cristobalite-like GeSe2 (space group I-42d)
functional: r2SCAN meta-GGA
refractive index for light polarized perpendicular to the c axis: 2.605
refractive index nc (E ∥ c): 2.686
experiment: GeSe2 (phase not stated): refractive index 2.65 (at 589 nm, least principal value), refractive index 2.83 (at 589 nm, middle principal value)

BiO(NO3) (space group Aem2)
functional: r²SCAN and r²SCAN+rVV10
refractive index for light polarized along the a axis: 1.943
refractive index nb (E ∥ b): 2.126
refractive index nc (E ∥ c): 1.963